First-principles data

HSE06 hybrid DFT predicts that an O vacancy in the near-interface region of SiO2 on strained Si0.5Ge0.5(001) (matched to Si) (0.3 Å from interface 1 on the Si0.5Ge0.5 side) (remark: one site in one model; shallow levels aren't counted) has a stable charge across the gap of Si0.5Ge0.5 of 0.00 e.